Simulation summary

HSE06 ΔSCF on r²SCAN+rVV10 geometries gives a C atom (in C4H10O3P; bonded to 2 H, C and P) of reacted BuPO3H2 (split into C4H10O3P (on Si) and H (on O)) on amorphous SiO2 after drying, with 1.4 free OH/nm² and exposed, strained Si centers (0.69 nm⁻² coverage) (remark: not checked against measurements; one small patch, and a learned potential made the glass; the surface is metastable, as it has a lower form; other products may be lower) a core-level C 1s binding-energy shift (relative to C bonded to 2 H, C and P in gaseous BuPO3H2) of 0.26 eV.